DFT results

According to r²SCAN+rVV10, the reaction Si-O + NH3 → Si-NH2 + H-O of one molecule with one Si-O bond in a-SiOC (9 at.% C, H-free, Si42C10O64 supercell) (a single typical 1.61 Å bond between the attacked Si (bound to 4 O) and the leaving O (bound to 2 Si, bond angle 129°)) (remark: not checked against measurements; the glass is a bond-switching model) has an energy of the molecule beside the bond before it reacts (relative to the free gas and the empty glass) of -0.45 eV.
According to rev-vdW-DF2 on r²SCAN+rVV10 geometries, the reaction Al-N + H2O → Al-OH + H-N of one molecule with one Al-N bond in a-Al3O3N (for a single site chosen for its low-energy transition state, bond length 1.87 Å, the Al under attack bound to 3 O and 1 N and the departing N to 4 Al, Al–N–Al angles to the bond 87°, 116° and 129°) (remark: not checked against measurements; a learned potential made the glass; other bonds change too; the search is unsure in glasses with a metal) has an energy of the molecule beside the bond before it reacts (relative to the free gas and the empty glass) of -0.12 eV.
At the rev-vdW-DF2 on r²SCAN+rVV10 geometries level, the reaction As-Se + H2O → As-OH + H-Se of one molecule with one As-Se bond in a-As2Se3 (at one 2.4 Å bond selected for low transition-state and product energies, attacked As coordinated by 3 Se, leaving Se by 2 As, As–Se–As angle 86°) (remark: not checked against measurements; a learned potential made the glass) shows an energy of the molecule beside the bond before it reacts (relative to the free gas and the empty glass) of 0.71 eV.
At the r²SCAN on r²SCAN+rVV10 geometries level, the reaction Si-CH3 + H2 → Si-H + CH4 of one molecule with one Si-CH3 bond in amorphous hydrogenated silicon carbonitride (a-SiCN:H) containing 39 at.% hydrogen (Si36N22C28H54 model) (one site picked for a low-lying product, d(Si–C) = 1.85 Å, attacked Si bound to 2 N + 2 C, leaving C to 3 H + 1 Si, ∠Si–C–X = 108°, 110°, 114°) (remark: not checked against measurements; the glass is a bond-switching model) shows an energy of the molecule beside the bond before it reacts (relative to the free gas and the empty glass) of 0.04 eV.
According to rev-vdW-DF2 on r²SCAN+rVV10 geometries, the reaction P-O + HCl → P-Cl + H-O of one molecule with one P-O bond in Si32P4O74 supercell representing PSG with Si/P = 8 (one scissile bond of 1.6 Å selected for a low-lying transition state, with 4 O around the target P and 2 P around the leaving O, whose other bond is at 133° to it) (remark: not checked against measurements; the glass is a bond-switching model) has an energy of the molecule beside the bond before it reacts (relative to the free gas and the empty glass) of -0.17 eV.
According to r²SCAN on r²SCAN+rVV10 geometries, the reaction Si-N + CH3OH → Si-OCH3 + H-N of one molecule with one Si-N bond in hydrogenated amorphous silicon nitride (SiN:H) with 20% H (modelled as Si44N62H26) (at one 1.74 Å bond picked as typical, with the attacked Si bonded to 1 H and 3 N, and the leaving N to 3 Si at angles of 111° and 126° to the bond) (remark: not checked against measurements; the glass is a bond-switching model) has an energy of the molecule beside the bond before it reacts (relative to the free gas and the empty glass) of 1.80 eV.
At the r²SCAN on r²SCAN+rVV10 geometries level, the reaction Si-O + H2O → Si-OH + H-O of one molecule with one Si-O bond in borophosphosilicate glass (BPSG) with 3 B and 2 P atoms per 14 Si atoms (Si28B6P4O75 cell) (for cleavage of one 1.65 Å bond chosen for its low final-state energy, with attack on Si bound to 4 O and the leaving-group O joining 1 P and 1 Si at 137°) (remark: not checked against measurements; the glass is a bond-switching model) shows an energy of the molecule beside the bond before it reacts (relative to the free gas and the empty glass) of 0.14 eV.
At the rev-vdW-DF2 on r²SCAN+rVV10 geometries level, the reaction Zr-O + H2O → Zr-OH + H-O of one molecule with one Zr-O bond in a-Zr2Al2O7 (attack at Zr in 8-fold O coordination, breaking a typical 2.28 Å bond to O, which has 2 Al and 2 Zr nearest neighbors and bond angles of 99°, 102° and 135° with that bond) (remark: not checked against measurements; a learned potential made the glass; other bonds change too; the search is unsure in glasses with a metal) shows an energy of the molecule beside the bond before it reacts (relative to the free gas and the empty glass) of 1.99 eV.
At the rev-vdW-DF2 on r²SCAN+rVV10 geometries level, the reaction Si-O + HF → Si-F + H-O of one molecule with one Si-O bond in amorphous SiO2 of low density (at one 1.62 Å bond picked as typical, with the attacked Si bonded to 4 O, and the leaving O to 2 Si at an angle of 125° to the bond) (remark: not checked against measurements; the glass is a bond-switching model) shows an energy of the molecule beside the bond before it reacts (relative to the free gas and the empty glass) of -0.05 eV.
According to r²SCAN+rVV10, the reaction Ti-O + NH3 → Ti-NH2 + H-O of one molecule with one Ti-O bond in a-TiO2 (one scissile bond of 1.78 Å selected for a low-lying transition state, with 5 O around the target Ti and 2 Ti around the leaving O, whose other bond is at 131° to it) (remark: not checked against measurements; a learned potential made the glass; the search is unsure in glasses with a metal) has an energy of the molecule beside the bond before it reacts (relative to the free gas and the empty glass) of -0.60 eV.
According to r²SCAN+rVV10, the reaction Si-O + H2 → Si-H + H-O of one molecule with one Si-O bond in amorphous SiO2 with one OH group to six Si (modelled as Si36O75H6) (at one 1.61 Å bond picked as typical, with the attacked Si bonded to 4 O, and the leaving O to 2 Si at an angle of 134° to the bond) (remark: not checked against measurements; the glass is a bond-switching model) has an energy of the molecule beside the bond before it reacts (relative to the free gas and the empty glass) of -0.09 eV.
According to r²SCAN on r²SCAN+rVV10 geometries, the reaction Si-N + H2O → Si-OH + H-N of one molecule with one Si-N bond in amorphous SiOCN with 11% H (modelled as Si40O40N18C10H14) (at one 1.72 Å bond picked as typical, with the attacked Si bonded to 2 O and 2 N, and the leaving N to 3 Si at angles of 122° and 127° to the bond) (remark: not checked against measurements; the glass is a bond-switching model) has an energy of the molecule beside the bond before it reacts (relative to the free gas and the empty glass) of -0.16 eV.